Simulation summary

Within r²SCAN+rVV10, a surface O atom (bonded to 2 H and Hf; donating an H bond to Cl, donating an H bond to O; 0.3 Å below the adsorbate-free surface's top heavy atom) beside reacted Si2Cl6 (split into Cl4Si2 (on O) and 2 × Cl (on Hf)) on hydroxyl-covered m-HfO2(-111) with terminal OH at 2.3/nm², bridging OH at 2.3/nm² and H2O at 2.3/nm² (adsorbate coverage of 0.76 per nm²) (remark: other products may be lower) is found to have a smallest bond length d(O–H) of 0.97 Å, a longest O–H bond of 0.98 Å, an O–Hf bond length of 2.28 Å, a r(H···O) as hydrogen-bond donor of 1.89 Å and a r(H···Cl) as hydrogen-bond donor of 2.45 Å.